* α-FeSi2, (0 0 1)-oriented surface, 10.2 Å thick: PET-MAD-S 1.6 (machine-learned potential) surface formation energy 1.93 J/m²
* MgZrTiO5 (space group C2/m), (1 0 0)-oriented surface, 10.0 Å thick: LAK (remark: doubtful: it includes the strain energy of another functional's geometry) surface formation energy 1.55 J/m²
* CrFe5Al4 (space group P4/mmm), (110) surface, 8.0 Å film: PET-OMat-S (machine-learned potential) surface formation energy 2.11 J/m²
* Mg2CdZn2Se5 (space group Imm2), (100) surface, 6.2 Å film: r²SCAN+D3(BJ) (remark: doubtful: it includes the strain energy of another functional's geometry) surface formation energy 0.59 J/m²
* SrCuGe (space group I4_1md), (1 0 0)-oriented surface, 8.6 Å thick: optB88-vdW (remark: doubtful: it includes the strain energy of another functional's geometry) surface formation energy 1.04 J/m²
* Cu3Ge (space group P6_3/mmc), (10-10)-oriented surface, 13.6 Å thick: vdW-DF2 (remark: doubtful: it includes the strain energy of another functional's geometry) surface formation energy 0.31 J/m²
* Ag2HgSI2 (space group Cmc2_1), (1 0 0)-oriented surface, 20.3 Å thick: PET-OMAD-S (machine-learned potential) surface formation energy 0.14 J/m²
* GeHfO3 (space group R3m), (11-20)-oriented surface, 11.5 Å thick: WC (remark: doubtful: it includes the strain energy of another functional's geometry) surface formation energy 1.01 J/m²
* Pb2CdS2Se (space group P1), (0 1 0)-oriented surface, 8.4 Å thick: GAM (remark: doubtful: it includes the strain energy of another functional's geometry) surface formation energy 0.18 J/m²
* Cs2MoOF5 (space group I4mm), (1 0 0)-oriented surface, 12.9 Å thick: SevenNet-l3i5+D3(BJ) (machine-learned potential) surface formation energy 0.21 J/m²
* HfVGa (space group P4/nmm), (100) surface, 3.7 Å film: PET-MAD-S 1.6 (machine-learned potential) surface formation energy 2.35 J/m²
* Ni8Cu3 (space group C2/m), (1 0 0)-oriented surface, 3.8 Å thick: HSE06 hybrid DFT (remark: doubtful: it includes the strain energy of another functional's geometry) surface formation energy 1.68 J/m²
* ZrTiMo2C4 (space group C2/m), (010) surface, 4.6 Å film: HSE06 hybrid DFT (remark: doubtful: it includes the strain energy of another functional's geometry) surface formation energy 3.17 J/m²
* Pd2Al (space group Pnma), (0 0 1)-oriented surface, 15.6 Å thick: r2SCAN meta-GGA surface formation energy 1.78 J/m²
* Pd7Al3 (space group C2/m), (1 1 0)-oriented surface, 15.4 Å thick: HSE06 hybrid DFT (remark: doubtful: it includes the strain energy of another functional's geometry) surface formation energy 1.66 J/m²
* PoGa2Se4 (space group I4/m), (1 0 0)-oriented surface, 11.3 Å thick: OFR2 (remark: doubtful: it includes the strain energy of another functional's geometry) surface formation energy 0.30 J/m²
* CaZnSn (space group Pnma), (0 0 1)-oriented surface, 11.9 Å thick: AM05 (remark: doubtful: it includes the strain energy of another functional's geometry) surface formation energy 1.06 J/m²
* MgZrRh (space group Pnma), (100) surface, 11.1 Å film: OFR2 (remark: doubtful: it includes the strain energy of another functional's geometry) surface formation energy 1.85 J/m²
* Cs2Y2S3Te (space group P3m1), (11-20) surface, 4.1 Å film: DFT (PBEsol) surface formation energy 0.36 J/m²
* Ga2S2Te (space group Cc), (0 1 0)-oriented surface, 6.9 Å thick: DFT-LDA (remark: doubtful: it includes the strain energy of another functional's geometry) surface formation energy 0.59 J/m²
* CrAl12 (space group Im-3), (0 0 1)-oriented surface, 11.2 Å thick: HSE06 hybrid DFT (remark: doubtful: it includes the strain energy of another functional's geometry) surface formation energy 1.26 J/m²
* Ba3In2Ge2 (space group Immm), (1 0 0)-oriented surface, 11.2 Å thick: HSE06 hybrid DFT (remark: doubtful: it includes the strain energy of another functional's geometry) surface formation energy 0.74 J/m²
* GaAlS3 (space group Pnma), (0 1 0)-oriented surface, 3.6 Å thick: r2SCAN meta-GGA surface formation energy 0.31 J/m²
* AuGaTe3 (space group P-1), (0 1 0)-oriented surface, 12.8 Å thick: DFT (PBEsol) surface formation energy 0.25 J/m²